Computed values

Sn$_2$PtS$_6$ (C2/m, no. 12), -0.5% (001) biaxial strain | DD-r2SCANH | calculated direct gap E$_g$,dir 2.517 eV
IrPdNi4Ge4Si2 (I4mm) | HSE | calculated band gap 0.00 eV
ErZr2Ga4 (I4/mmm) | r²SCAN (remark: doubtful) | density of states within about 0.2 eV of the Fermi energy 0.947 states/eV per atom | spin polarization around the Fermi energy -29.27 %
Ni$_3$Al$_3$Si (R$\bar{3}$m, no. 166) | GGA-PBEsol | mean atomic volume 12.7 A^3/atom
RbPtO$_6$I (P312, no. 149) | r²SCAN | bulk modulus K 60 GPa
Rh$_5$Fe (P4/mmm, no. 123), external pressure of 5 GPa | rMS-RPBEl (remark: not the ground state) | calculated band gap 0.00 eV
Fe3Cu2 (R-3m) | HSE (remark: not the ground state; doubtful: it includes the strain energy of another functional's geometry) | ΔE$_f$ 0.29 eV/atom
Pt$_2$Ge$_2$TeSe (P2$_1$, no. 4), ε_[010] = +1%, uniaxial | evGW0@r2SCAN | calculated band gap 0.80 eV